{"compound": "CuIn₅Se₈", "space_group": "C2, #5", "method": "r2SCAN+rVV10", "hole effective mass along the a axis [m_e]": 0.40, "hole effective mass along the b axis [m_e]": 1.4, "effective mass of holes in the c direction [m_e]": 6.1}
{"compound": "Cu₂TaSe₄", "space_group": "P4̄2m, #111", "method": "r2SCAN+rVV10", "net spin moment [μB per atom]": 0.10}
{"compound": "Zr5Zn3", "space_group": "P4/mmm", "method": "r2SCAN meta-GGA", "ρλ figure of merit along the worst transport axis [×10⁻¹⁶ Ω m²]": 34.4}
{"compound": "PrB₂C₂", "space_group": "P4/mbm, #127", "method": "r2SCAN meta-GGA", "L* (CIELAB colour)": 57, "redness (a*)": 10, "CIELAB yellow-blue coordinate b*": 2, "metric chroma C*ab": 10}
{"compound": "LaMg₆Ag₂", "space_group": "P4/mmm, #123", "method": "r2SCAN meta-GGA", "remark": "metallic, and in good metals electrons carry most of the heat", "B/G": 2.96, "longitudinal speed of sound [km s⁻¹]": 4.18, "transverse wave speed cT [km s⁻¹]": 2.02, "average sound velocity [km s⁻¹]": 2.27, "Debye temperature [K]": 236, "minimum lattice thermal conductivity [W/(m·K)]": 0.56}
{"compound": "TaNbPt14", "space_group": "P4/mmm", "method": "r2SCAN meta-GGA", "C_abs/V of a small sphere in water (400–700 nm) [μm²/μm³]": 10, "C_abs/V of a small sphere in water (700–1350 nm) [μm²/μm³]": 2.5}
{"compound": "C₆H₂₆As₂Mn₃N₈S₆", "space_group": "P1̄, #2", "method": "r2SCAN+rVV10", "pressure coefficient of the band gap dE_g/dP [meV/GPa]": -123, "calculated slope of Eg versus the natural logarithm of volume [eV]": 2.58, "calculated rate of change of the minimum vertical gap with the natural logarithm of volume [eV]": 2.72, "logarithmic derivative of the magnetic moment with respect to volume": 0.03, "incompressibility K [GPa]": 21.0}
{"compound": "Tl₃ScPu₂S₆", "space_group": "C2/m, #12", "method": "r2SCAN+rVV10 shifted to the HSE06 gap", "refractive index along c* at a wavelength of 589 nm": 2.76, "refractive index at 589 nm for light polarized along a": 2.87, "refractive index for 589 nm light polarised parallel to the b-axis": 2.94}